First-principles data

Calculations on CoPdGeSi3 (R3m, No. 160) with MACE-MPA-0 (machine-learned potential) yield a formation energy per atom of -0.3 eV atom⁻¹.